According to r2SCAN+rVV10, NaSr2SbBr8 (space group P2/m) has an electron effective mass of 0.96 m_e.